| crystal | space group | system | functional | remark | result | observed |
|---|---|---|---|---|---|---|
| Hg7S2Se3Te2 | R3m | - | Stillinger-Weber (force field) | - | VRH shear modulus G 17.04 GPa; E_Hill 45.99 GPa; stiffness matrix element C11 72.93 GPa; stiffness matrix element C12 39.01 GPa; stiffness matrix element C13 37.91 GPa; stiffness matrix element C33 82.38 GPa | - |
| SrAg4P2 | R-3m | - | PBEsol | - | wavenumber of the lowest-lying optical phonon at the Brillouin zone centre (negative if imaginary) 53.04 cm^-1 | - |
| CrMoNi10 intermetallic | I4/mmm | - | PBEsol | - | bulk modulus B0 238 GPa | - |
| Ba2Au intermetallic | P-3m1 | - | r2SCAN | - | E_form -0.56 eV per atom | - |
| InCu2PSe4 | I-42m | - | HSE06 | - | calculated band gap 0.51 eV | - |
| RbBrF2 | P63/mmc | +2.25% shear strain between [0001] and [1-100] | PET-OMat-S (machine-learned potential) | - | strain energy per atom -0.030 meV per atom; tangential stress -0.013 GPa | - |
| MnPd2 intermetallic | C2/m | - | LDA | not the ground state | density of states within about 0.2 eV of the Fermi energy 0.614 states/eV per atom; spin polarization around the Fermi energy 12.10 %; max. atomic spin moment ms 3.814 μ_B | MnPd2 (orthorhombic, Pnma): ordered moment = 4 μB (powder, for Mn, sample with 32 at% Mn, neutron diffraction) |
| Ag4Zn2Ga intermetallic | Cmmm | - | PBEsol | - | volume 16.6 Å³ per atom | - |